| Formula | System | Theory | Remark | Result |
|---|---|---|---|---|
| amorphous Nb2O5 | reaction Nb-O + HF → Nb-F + H-O of one molecule with one Nb-O bond, at one 1.9 Å bond picked as typical, with the attacked Nb bonded to 6 O, and the leaving O to 3 Nb at angles of 106° and 131° to the bond, at the transition state | r²SCAN+rVV10 | a learned potential made the glass; the attacked bond doesn't fully break | partial-Hessian imaginary frequency (remaining host atoms fixed) 282 cm^-1; distance of the departing oxygen atom from the attacked niobium atom 2.08 Å; internuclear distance r between the attacked niobium and the fluorine of the attacking molecule 2.29 Å; d(F_molecule–H_transferred) 1.18 Å; distance between the leaving O and the transferred H 1.18 Å |
| amorphous La2Hf2O7 | reaction La-O + H2O → La-OH + H-O of one molecule with one La-O bond, at one 2.42 Å bond picked for a low transition state, with the attacked La bonded to 6 O, and the leaving O to 1 Hf and 2 La at angles of 104° and 131° to the bond, at the transition state | r²SCAN+rVV10 | a learned potential made the glass; other bonds change too; the attacked bond doesn't fully break | partial-Hessian imaginary frequency (remaining host atoms fixed) 513 cm^-1; distance of the departing oxygen atom from the attacked lanthanum atom 2.57 Å; internuclear distance r between the attacked lanthanum and the oxygen of the attacking molecule 2.86 Å; d(O_molecule–H_transferred) 1.20 Å; distance between the leaving O and the transferred H 1.25 Å |
| amorphous phase of GeSe | reaction Ge-Ge + H2S → Ge-SH + H-Ge of one molecule with one Ge-Ge bond, at one 2.6 Å bond picked for a low transition state, with the attacked Ge bonded to 2 Se and 1 Ge, and the leaving Ge to 2 Se and 2 Ge at angles of 103°, 110° and 127° to the bond, at the transition state | r²SCAN+rVV10 | a learned potential made the glass; other bonds change too | partial-Hessian imaginary frequency (remaining host atoms fixed) 565 cm^-1; interatomic distance between the attacked and leaving germanium atoms 2.99 Å; internuclear distance r between the attacked germanium and the sulfur of the attacking molecule 2.45 Å; d(S_molecule–H_transferred) 1.77 Å; distance between the leaving Ge and the transferred H 1.73 Å |
| a-SiCN:H with 21 at.% H (modeled as Si46N32C26H28) | reaction Si-N + HCl → Si-Cl + H-N of one molecule with one Si-N bond, at one 1.79 Å bond picked for a low product, with the attacked Si bonded to 1 H and 3 N, and the leaving N to 3 Si at angles of 89° and 120° to the bond, at the transition state | r²SCAN+rVV10 | the glass is a bond-switching model; the highest of 2 saddles | partial-Hessian imaginary frequency (remaining host atoms fixed) 1174 cm^-1; distance of the departing nitrogen atom from the attacked silicon atom 1.87 Å; internuclear distance r between the attacked silicon and the chlorine of the attacking molecule 3.07 Å; d(Cl_molecule–H_transferred) 1.61 Å; distance between the leaving N and the transferred H 1.38 Å |
| hydrogenated amorphous carbon (a-C:H) with 36% H (modelled as C96H54) | reaction C=C + HCl → C(Cl)-CH of one molecule with one C=C bond, at one 1.34 Å bond picked for a low transition state, with the attacked C bonded to 3 C, and the double bond's other C to 1 H and 2 C at angles of 119° and 126° to the bond, at the transition state | r²SCAN+rVV10 | the glass is a bond-switching model | partial-Hessian imaginary frequency (remaining host atoms fixed) 388 cm^-1; distance from the attacked C to the double bond's other C 1.45 Å; internuclear distance r between the attacked carbon and the chlorine of the attacking molecule 2.90 Å; d(Cl_molecule–H_transferred) 2.10 Å; distance from the double bond's other C to the transferred H 1.13 Å |